Calculated properties

Fe2Pt5Ni3 [C2/m] was studied in BEEF-vdW, where its net magnetization equals 0.97 μ_B/atom.
Gd2AgZn [P4/mmm] (-1% biaxial strain in the (001) plane) was studied in optB88-vdW+U+SOC, where its net magnetization equals 3.71 μ_B/atom.
Within PET-OMat-S (machine-learned potential), BaAg<sub>2</sub>PbSi [I4mm, #107] is found to have a bulk modulus B of 49 GPa.
Within SevenNet-0 (machine-learned potential), In<sub>4</sub>Al<sub>3</sub>PAs<sub>6</sub> [R3m, #160] is found to have a lowest optical phonon frequency at Γ (imaginary shown as negative) of 25.02 cm^-1.